DFT results

Crystal	System	Theory	Remark	Effective coordination number of La	Mean bond length of La [Å]	Effective coordination number of Hf	Mean bond length of Hf [Å]	Effective coordination number of Ta	Mean bond length of Ta [Å]
La/Ta co-doped tetragonal HfO2 (P42/nmc) with 3.12% La and 3.12% Ta on the cation sites	stress-free, Hf30LaTaO64 SQS supercell, one configuration	r2SCAN+rVV10	the tetragonal cell is distorted, and is tetragonal only on average	7.8	2.403	6.5	2.132	5.7	1.996